{"compound": "bare GaAs(110) with an in-plane strain of −3.0%", "system": "reaction AsH3(g) → AsH2* + H* (dissociative adsorption; AsH2 goes to the Ga atom and H to the As atom) at two bonded surface atoms (bare Ga and bare As), periodic surface cell, 1.27 nm²", "method": "r2SCAN+rVV10", "TS distance between the As and Ga atoms that become bonded [Å]": 2.60, "TS distance between the H and As atoms that become bonded [Å]": 1.86, "R(As-H) in the transition-state geometry, bond broken [Å]": 2.04, "lower-bound estimate of the transition structure's imaginary frequency [cm-1]": 617}